Simulation summary

| Formula | Symmetry | Case | Functional | Remark | Result | expt. |
|---|---|---|---|---|---|---|
| In3PSb2 | Pmm2, orthorhombic | - | SevenNet-l3i5 (machine-learned potential) | - | formation energy -0.14 eV/atom | - |
| CdSnI2Br2 | C2/m, monoclinic | - | LDA | doubtful: it includes the strain energy of another functional's geometry | formation energy -0.93 eV/atom | - |
| AgCrP2Se6 | C2, monoclinic | isolated sheet, 2 layers thick | rev-vdW-DF2 | - | net magnetization 0.30 Bohr magnetons per atom | - |
| InAl2N3 | P3m1, trigonal | mercury atom occupying an aluminum lattice site (HgAl) (site 1 of 4), on 1 of 12 sublattice sites | PBEsol | doubtful: the moment doesn't fit the electron count, so bands are partly filled on this k-mesh | net μ_spin per cell 0.786 Bohr magnetons; largest local spin magnetic moment μ_spin 0.118 Bohr magnetons | - |
| GeSiO4 | C2221 | (110) surface, 15.2 Å film | revTPSS | - | calculated direct band gap 4.189 eV | - |
| Al2B3As5(11-20) surface | R3m, rhombohedral | 5.4 Å slab | PBEsol | - | surface energy per unit area 0.78 J m⁻² | - |
| CuZnS2 | P3m1, trigonal | phosphorus atom occupying a sulfur lattice site (PS) (next to 1 Cu and 3 Zn), doped with 25% phosphorus and biaxially strained by +2% in the (0001) plane | RPBE | - | near-Fermi-level density of states (DOS, window half-width ≈ 0.4 eV) 0.675 states/eV per atom | - |
| 1T-titanium diselenide | - | isolated sheet, 1-layer slab | LDA | - | formation energy -1.12 eV/atom | - |
| HgZnSe2 | P3m1 | Sb substituting for Se (next to 3 Hg and 1 Zn), 1 in 16 | r2SCAN | - | a-axis lattice constant 4.154 Å; unit-cell parameter c 14.06 Å; average distance from the dopant site to its 4 nearest neighbors 2.666 Å; per-atom volume change ΔV/V0 0.640 % | - |
| HfZr2TiO8 | Cmmm | - | r²SCANh | - | calculated widest band gap in the vicinity of the Fermi level 3.884 eV; calculated energy gap between occupied and unoccupied states 3.884 eV | - |
| Ga2AlPAs2(11-20) surface | P3m1, trigonal | 4.0 Å slab | HSE06@PBE | - | calculated direct band gap 2.623 eV | - |
| ZrTiN2 | P4/mmm, tetragonal | oxygen atom occupying a nitrogen lattice site (ON) (next to 4 Ti and 2 Zr), 12.5% O-doped | LDA | - | near-Fermi-level density of states (DOS, window half-width ≈ 0.4 eV) 0.372 states/eV per atom | - |
| WIr3O8 | Cmmm, orthorhombic | - | r²SCAN+rVV10 | - | near-Fermi-level density of states (DOS, window half-width ≈ 0.4 eV) 0.417 states/eV per atom | - |
| low cristobalite (silica) | - | (001) face, 8.8 Å slab | Vashishta (force field) | - | surface energy per unit area 0.32 J m⁻² | SiO2 (amorphous): mean surface energy 0.26 J/m² (296 K, total surface energy (enthalpy), heat of solution) |
| Al4SbP3 | P-43m, cubic | - | PBEsol | - | calculated density 2.983 g/cm³; mean nearest-neighbour (NN) spacing 2.424 Å; a-axis lattice constant 5.642 Å; Sb–neighbour distance averaged over the 4 closest atoms 2.571 Å; P–neighbour distance averaged over the 4 closest atoms 2.403 Å | - |
| MgCd3Zn2S6 | P3m1, trigonal | neutral vacancy on the zinc sublattice (VZn) (site 2 of 2), relative to the pure elements, supercell of 36 atoms | PBE | - | defect formation energy 4.02 eV | - |